Computed values

Task: estimate the rev-vdW-DF2 result for an ordered monolayer of the thiol C6H6S (R-SH → RS* + ½ H2, R = phenyl) on unmodified copper (100) (3.94 molecules/nm², 2 per cell) (remark: not checked against measurements; without the metal adatoms that real thiolates bind).
Answer: ΔE_rxn per molecule (vs uncoated surface + gas, negative if favourable) -1.78 eV and monolayer formation energy per unit area from the uncoated surface and the gas (negative if favourable) -7.0 eV/nm²

Q: What does BEEF-vdW on rev-vdW-DF2 geometries give for an ordered monolayer of the thiol C12H26S (R-SH → RS* + H*, R = dodecyl, H* on a surface anion) on unmodified HfO₂(1̄11) in the monoclinic phase (4.58 molecules/nm², 2 per cell) (remark: not checked against measurements; protons moved, so the layer isn't quite the equation's product)?
A: The ΔE_rxn per molecule (vs uncoated surface + gas, negative if favourable) is -1.28 eV.

Q: What does rev-vdW-DF2 give for an ordered monolayer of the thiol C12H23F3S (R-SH → RS* + H*, R = 12,12,12-trifluorododecyl, H* on a surface anion) on bare α-Al2O3(0001) (3.83 molecules per nm², 3 per cell) (remark: not checked against measurements; includes a rearrangement of the surface; a surface atom has sunk, which raises the work function, and another form may be as low)?
A: The ΔE_rxn per molecule (vs uncoated surface + gas, negative if favourable) is -2.30 eV and the monolayer formation energy per unit area from the uncoated surface and the gas (negative if favourable) is -8.8 eV/nm².

Task: estimate the optB88-vdW on rev-vdW-DF2 geometries result for an ordered monolayer of the phosphonic acid C6H7O3P (R-PO(OH)2 → RPO3H* + ½ H2, R = phenyl) on unmodified molybdenum (110) (4.77 molecules/nm², 2 per cell) (remark: not checked against measurements).
Answer: ΔE_rxn per molecule (vs uncoated surface + gas, negative if favourable) -3.47 eV